Calculated properties

[r²SCAN] Bi2Sn2O7 (bismuth tin oxide) (P212121), (010) slab: surface energy σ = 1.08 J/m2
[r2SCAN+rVV10] Ti3Ru3AsP2 (Pnma): shear modulus = 101 GPa, elastic modulus = 263 GPa
[r2SCAN+rVV10] NaTmZnS3 (R3m): mass per unit volume = 4.67 g/cc, energy above the lowest-energy combination of other phases = 40 meV atom⁻¹
[r2SCAN+rVV10] ZnSiSe3 (I-42d): mass per unit volume = 4.61 g/cc, energy above the lowest-energy combination of other phases = 19 meV atom⁻¹, atomization energy per atom = 3.54 eV atom⁻¹